hexagonal LiSrBi intermetallic (space group P63/mmc), temperature: 600, bands: hse06, carriers: electrons, doping: 19 by strained cells' levels (r²SCAN, without spin-orbit coupling) => electron deformation potential 2.1 eV
cubic lutetium carbide Lu4C3 (space group I-43d), temperature: 600, bands: hse06, carriers: electrons, doping: 19 by strained cells' levels (r²SCAN, without spin-orbit coupling) => electron deformation potential 3.2 eV
orthorhombic As7Cl2Ga9S2 (space group Imm2), temperature: 300, bands: hse06, carriers: electrons, doping: 19 by strained cells' levels (r²SCAN, without spin-orbit coupling) => electron deformation potential 4.4 eV